| compound | space group | system | method | mean electron mass [electron masses] |
|---|---|---|---|---|
| halite (table salt) | - | biaxial ε∥ = +0.75%, (110) plane | PBEsol | 0.39 |
| monoclinic C5H5BO4 | P2_1/c | biaxial ε∥ = +2.4%, (001) plane | vdW-DF | 5.96 |